Simulation summary

| Compound | Case | Theory | Distance between the recoiling atom and its original site 883.09 fs into the recoil [Å] |
|---|---|---|---|
| Sb2Te3 | recoiling Te atom, tetradymite structure, bonded to 6 Sb, 140-atom cell at 0 K, at r2SCAN+rVV10's lattice, kicked about 3° off [10-10], 36° from pointing at a bonded neighbour, on a line that passes 1.9 Å from the Sb atom 2.6 Å ahead, one trajectory after a recoil of 10.9 eV | r2SCAN molecular dynamics | 0.16 |